DFT results

* Ca$_5$SbZn$_2$ (#69), V$_{\mathrm{Zn}}$[0] (site 1 of 2), relative to the pure elements, supercell of 32 atoms: r²SCAN defect formation energy 0.84 eV